## ordered Ta0.5Nb0.5B2 [P6/mmm, no. 191], SL with (m, n) = (1, 1)
DFT-PBEsol results
remark: doubtful
elastic constant C12: 142.0 GPa